DFT results

W substituting for In, with H added, near the a-Al2O3/a-In3GaZn2O8 interface, 2.5 Å into the a-In3GaZn2O8 from interface 1; DFT (r2SCAN) (remark: one site in one model; includes a wider rearrangement of the stack; its depth differs with its charge; not checked against measurements); energy required to remove the H atom to a free atom, with the Fermi level at the VBM of amorphous In3GaZn2O8: 5.24 eV; energy required to remove the H atom to a free atom, with the Fermi level at midgap of amorphous In3GaZn2O8: 4.65 eV; H binding energy with EF at the conduction band edge of a-In3GaZn2O8 (free-atom reference, positive = bound): 4.06 eV
O-deficient site (V_O) with added H close to the a-Al2O3/a-InGaZnO4 interface, 1.6 Å into the a-InGaZnO4 from interface 2; DFT (r2SCAN) (remark: one site in one model; includes a wider rearrangement of the stack; not checked against measurements); dissociation energy for release of a free H atom, defect charge q = +1 in both initial and final states: 3.22 eV
N on O's site with added H near the interface of amorphous HfO2 on amorphous In3GaZn2O8, 6.4 Å into the amorphous In3GaZn2O8 from interface 1; HISS (remark: one site in one model; includes a wider rearrangement of the stack; the passivant doesn't stay bonded at the defect; not checked against measurements); dissociation energy for release of a free H atom, defect charge q = +3 in both initial and final states: 4.10 eV; dissociation energy for release of a free H atom, defect charge q = +1 in both initial and final states: 3.79 eV; energy required to remove the H atom to a free atom, with the Fermi level at the VBM of amorphous In3GaZn2O8: 6.04 eV; energy required to remove the H atom to a free atom, with the Fermi level at midgap of amorphous In3GaZn2O8: 4.43 eV
O-deficient site (V_O) with added H close to the a-Al2O3/a-InGa3Zn2O8 interface, 5.2 Å into the a-Al2O3 from interface 1; HISS (remark: one site in one model; a lower structure may be missing; not checked against measurements); H binding energy with EF at the conduction band edge of a-InGa3Zn2O8 (free-atom reference, positive = bound): 3.55 eV
N_O-H complex near the amorphous Al2O3/bixbyite In2O3(001) interface, 0.1 Å away from interface 1, within the bixbyite In2O3; HISS (remark: one site in one model; not checked against measurements); dissociation energy for release of a free H atom, defect charge q = 0 in both initial and final states: 4.76 eV; hydrogen binding energy referenced to the isolated atom in the n-type limit (Fermi energy at the CBM of bixbyite In2O3, positive if favorable): 4.06 eV
Ga vacancy with added H near the interface of amorphous SiO2 on amorphous InGaZnO4 (model 2), 2.4 Å into the a-InGaZnO4 from interface 1; DFT (r2SCAN) (remark: one site in one model; includes a wider rearrangement of the stack; the defect moves or rebonds away from this site; not checked against measurements); dissociation energy for release of a free H atom, defect charge q = +1 in both initial and final states: 3.98 eV; energy required to remove the H atom to a free atom, with the Fermi level at midgap of amorphous InGaZnO4: 4.29 eV
N on C's site with added H near the interface of SiO2 on 4H-SiC(11-20), distance 2.4 Å from interface 1 into 4H-SiC; HISS (remark: one site in one model; the passivant doesn't stay bonded at the defect; not checked against measurements); dissociation energy for release of a free H atom, defect charge q = 0 in both initial and final states: 3.11 eV; binding energy relative to an isolated H atom with the Fermi level at midgap of 4H-SiC (positive = bound): 3.06 eV; energy cost of removing the bound H as a free atom with EF at the conduction band edge of 4H-SiC: 1.84 eV
Sn on In's site with added H near the interface of amorphous HfO2 on amorphous In2O3, 0.3 Å into the amorphous In2O3 from interface 1; hybrid DFT (HSE06) (remark: one site in one model; its depth differs with its charge; not checked against measurements); energy required to remove the H atom to a free atom, with the Fermi level at the VBM of amorphous In2O3: 5.40 eV; energy required to remove the H atom to a free atom, with the Fermi level at midgap of amorphous In2O3: 4.38 eV; H binding energy with EF at the conduction band edge of a-In2O3 (free-atom reference, positive = bound): 3.36 eV
Al substituting for Zn, with H added, near the a-Al2O3/a-InGaZn4O7 interface, 6.7 Å into the a-InGaZn4O7 from interface 1; DFT (r2SCAN) (remark: one site in one model; not checked against measurements); energy required to remove the H atom to a free atom, with the Fermi level at the VBM of amorphous InGaZn4O7: 4.21 eV; energy required to remove the H atom to a free atom, with the Fermi level at midgap of amorphous InGaZn4O7: 3.55 eV; H binding energy with EF at the conduction band edge of a-InGaZn4O7 (free-atom reference, positive = bound): 2.89 eV